Calculated properties

Within r2SCAN+rVV10, HfNb2O7 in Pnma is found to have a cell volume per atom of 12.2 Å3/atom. Within r2SCAN+rVV10, CuAl2SbO6 in #143 is found to have a cell volume per atom of 10.0 Å3/atom. Nd2NI3 in #2 was studied in vdW-DF-cx, where its formation energy per atom equals -1.54 eV atom⁻¹. Within DD-r2SCANH, CaCo2O4 in #91 is found to have an offset of the lowest direct gap above the band gap computed with DD-r²SCANH of 0.00 eV.